First-principles data

1. reaction 2 RuCl4(g) + 7/3 Si3H8(g) → Ru2Si3(s) + 4 SiCl2(g) + 28/3 H2(g): r²SCAN+rVV10//rev-vdW-DF2 (remark: this method missed its lab check, putting depositions too far uphill) ΔEel for the reaction -7.48 eV, Gibbs free energy of reaction at 200 °C and 1 bar partial pressure of each gas -12.71 eV, Gibbs free energy of reaction at 300 °C and 1 bar partial pressure of each gas -13.68 eV, Gibbs free energy of reaction at 400 °C and 1 bar partial pressure of each gas -14.66 eV
2. the reaction Mo(N(CH3)2)4(g) + 8/3 AlH3(N(CH3)3)(g) → Mo(s) + 8/3 AlH2(N(CH3)2)(g) + 8/3 N(CH3)3(g) + HN(CH3)2(g) + 1/2 H2(g) + 1/6 N2(g) + 2/3 CH4(g): r²SCAN+rVV10//rev-vdW-DF2 (remark: this method missed its lab check, putting depositions too far uphill) ΔEel for the reaction -0.38 eV, Gibbs free energy of reaction at 200 °C and 1 bar partial pressure of each gas -3.29 eV, Gibbs free energy of reaction at 300 °C and 1 bar partial pressure of each gas -3.87 eV, Gibbs free energy of reaction at 400 °C and 1 bar partial pressure of each gas -4.45 eV